Calculated properties

| formula | case | theory | remark | lowest single-hop migration barrier of the vacancy in charge state +2 [eV] |
|---|---|---|---|---|
| V_O in low-density a-InGaZnO₄ (5.24 g/cm³) | averaged over 9 O sites, each coordinated by 1 In, 1 Ga and 1 Zn | HSE06 hybrid DFT | a learned potential made the glass; not checked against measurements | 0.74 |